Si(100)-(2×1):H with H–Si–Si–H dimers, Hf atom (in C12H30HfN3; bonded to 3 N, and to Si of the surface) of the adsorbed product of the step Si-H* + Hf(NEt2)4 → Si-Hf(NEt2)3* + HNEt2, adsorption density 0.85 nm⁻² | r²SCAN ΔSCF on r²SCAN+rVV10 geometries (remark: not checked against measurements; the product may have lower forms; less sure for a transition metal in a compound) | core-level Hf 4f7/2 binding-energy shift (relative to Hf bonded to 4 N in gaseous Hf(NEt2)4) 0.03 eV | initial-state part of the Hf 4f7/2 shift (relative to Hf bonded to 4 N in gaseous Hf(NEt2)4) 1.35 eV | final-state (screening) part of the Hf 4f7/2 shift (relative to Hf bonded to 4 N in gaseous Hf(NEt2)4) -1.32 eV
hydroxylated (1̄11) surface of monoclinic HfO₂ with 2.3 terminal and 2.3 bridging OH groups per nm², Hf atom (in C6H17HfN2O; bonded to 2 N and O, and to 2 O of the surface) of the adsorbed product of the step O-Hf(NEtMe)3* + H2O → O-Hf(NEtMe)2(OH)* + HNEtMe (earlier: Hf(NEtMe)4 binds at O-H and loses NEtMe as HNEtMe), adsorption density 0.76 nm⁻² | PBEsol ΔSCF on r²SCAN+rVV10 geometries (remark: its lab check passed, but had no case like this; the product may have lower forms; less sure for a transition metal in a compound) | core-level Hf 4f7/2 binding-energy shift (relative to the substrate's own line) -0.48 eV